CrFe2Pd (space group Fm-3m) was studied in PBEsol (remark: not the ground state; doubtful), where its volume equals 12 Å³/atom.